crystal & symmetry & method & mean electron effective mass [electron masses] \\
\hline
tetragonal spinel nickel(II) chromite & - & r²SCAN+U & 2.90 \\
TlNb2PS10 & Pc & r²SCAN+rVV10 & 2.10 \\
K2Sn2Si2O7 & P-3m1 & r²SCAN & 0.56 \\
CsAsPo2 & R-3m & r²SCAN+rVV10 & 0.06 \\
Sr3In2O5F2 & I4/mmm & r²SCAN & 0.35 \\
GaPuF6 & R-3m & r²SCAN & 8.50 \\
SrAgGe2O6 & C2/c & r²SCAN & 11.00 \\
CdBeS2 & P-4m2 & r²SCAN & 0.26 \\
Pb(SeH)I & P63mc & r²SCAN+rVV10 & 0.49 \\
YMoN3 & Pmc21 & r²SCAN & 1.30 \\
C14H14S2 & P21 & r²SCAN+rVV10 & 11.00 \\
CsAgFeCl6 & C2 & r²SCAN+U+rVV10 & 19.00 \\
C12H16Cu2N8 & Fdd2 & r²SCAN+rVV10 & 7.10 \\
C7H8N2O8 & P-1 & r²SCAN+rVV10 & 6.50 \\
TlCu3Se2 & C2/m & r²SCAN & 0.36 \\
Rb2PtI4Cl2 & C2/m & r²SCAN+rVV10 & 0.54 \\